Computed values

Within RPBE//rev-vdW-DF2, HCOOH* dissociation to COOH* + H* on CH2CHCH2/Ir(111) with 2.9 CH2CHCH2 species/nm² (1.03 nm² cell) (remark: the reactant is unbound in this method, so this means little) is found to have a reaction barrier measured from the adsorbed reactant of 1.06 eV.
the reaction Ru(dmbd)(CO)3* → Ru(CO)3* + dmbd* on Ru(10-15) precovered with 1.2 dmbd per nm² (1.69 nm² cell, dmbd: 2,3-dimethylbutadiene) was studied in rev-vdW-DF2 (remark: this method missed its lab check on clean surfaces' barriers; an adsorbed state may be short-lived), where its reaction barrier measured from the adsorbed reactant equals 0.35 eV.
Within optB88-vdW//rev-vdW-DF2, the reaction Rh(acac)(cod)* → Rh(CH3C(O)CHC(CH2)O)(cod)* + H* on Rh(111) precovered with 5.1 O per nm² (1.57 nm² cell, acac: acetylacetonate, cod: 1,5-cyclooctadiene) (remark: the same calculation in rev-vdW-DF2 missed its lab check on clean surfaces' barriers) is found to have a reaction barrier measured from the adsorbed reactant of 0.64 eV and a change in apparent activation energy relative to the clean surface, both measured from the gas phase of 0.83 eV.
Within RPBE//rev-vdW-DF2, SiH(CH3)3* dissociation to Si(CH3)3* + H* on (CH3)3CN/Mo(110) with 2.9 (CH3)3CN species/nm² (1.75 nm² cell) (remark: the saddle is mainly another motion than the bond's breaking; the reactant is unbound in this method, so this means little) is found to have a reaction barrier measured from the adsorbed reactant of 1.84 eV.